Calculated properties

Ir-site Si at the [11̄0] symmetric tilt Σ3 (112) grain boundary in CsCl-type IrAl (solute on the Ir site 1.4 Å away from the interface plane, boundary area of 0.88 nm² per solute atom) was studied in DFT (r2SCAN) (remark: not checked against measurements), where its energy of the segregated solute minus that of the solute on a substitutional site in bulk IrAl equals -1.14 eV.